Q: What does HSE06 give for anti-K2NiF4-type Sr4Sb2O?
A: The calculated least direct gap is 1.71 eV.